| formula | symmetry | theory | remark | relative energy taking the P-6m2 atomic ordering with 35% unlike-species pairs as zero [meV atom⁻¹] |
|---|---|---|---|---|
| NbSeTe | P6<sub>3</sub>mc, hexagonal | rVV10 | doubtful: it includes the strain energy of another functional's geometry | -10.68 |